compound	case	method	remark	result
Ta(CH₃)₃Cl₂ on the Si-terminated (10-12) surface of TaSi₂ precovered with 13.8 H/nm²	lateral cell area: 1.53 nm²	optB88-vdW//rev-vdW-DF2	the same calculation in rev-vdW-DF2 missed its lab check on clean surfaces	adsorption energy (negative if bound) -0.74 eV
SiH₄ adsorbed on Cl-precovered Rh(211) with 5.6 Cl atoms per nm²	lateral cell area: 1.07 nm²	optB88-vdW//rev-vdW-DF2	the same calculation in rev-vdW-DF2 missed its lab check on clean surfaces; an adsorbed state may be short-lived; only a state on top of the layer, and a chemisorbed one may have been missed; it may split as it lands	adsorption energy (negative if bound) -0.25 eV
atomic N adsorbed on β-Si3N4(10-10) with 4.5 NH2 and 4.5 NH per nm²	coverage 0.76 per nm²	rev-vdW-DF2//r2SCAN+rVV10	not checked against measurements; at best metastable, as a reacted form is lower in r2SCAN+rVV10; a bond of the surface opens	adsorption energy (negative if bound) -1.94 eV; adsorption energy (against half a free N2 molecule) 3.21 eV
Si₂Cl₆ + bare wurtzite ZnO(10-10) system	adsorbed without dissociation, 0.75/nm²	RPBE-D3//r2SCAN+rVV10	not checked against measurements; at best metastable, as a reacted form is lower in r2SCAN+rVV10	adsorption energy (negative if bound) -1.93 eV
CH₃NH₂ adsorbate on Pt(111)	-	r2SCAN+rVV10//rev-vdW-DF2	the same calculation in rev-vdW-DF2 missed its lab check	adsorption energy (negative if bound) -1.64 eV; formation energy (against CH4(g), NH3(g) and H2(g)) -0.49 eV
HiPr-amd adsorbed on Ni/Si-terminated NiSi(010) (axes b < a < c)	HiPr-amd: N,N'-diisopropylacetamidine	r2SCAN+rVV10//rev-vdW-DF2	the same calculation in rev-vdW-DF2 missed its lab check	adsorption energy (negative if bound) -2.70 eV; formation energy (against CH4(g), NH3(g) and H2(g)) 4.90 eV
TiF4 adsorbed on Al-terminated Al3Ti(110) precovered with 15.0 F per nm²	1.4 nm² cell	optB88-vdW//rev-vdW-DF2	the same calculation in rev-vdW-DF2 missed its lab check on clean surfaces; the surface itself rearranges; an adsorbed state may be short-lived; the layer has a lower arrangement that the search missed; may include a further rebuilding of the surface	adsorption energy (negative if bound) -0.47 eV
Al(CH₃CH(CH₂)CH₃)2F on Al-terminated Ni₂Al₃(10-11)	-	rev-vdW-DF2	this method missed its lab check	adsorption energy (negative if bound) -2.15 eV; formation energy (against Al(s), CH4(g), HF(g) and H2(g)) 1.64 eV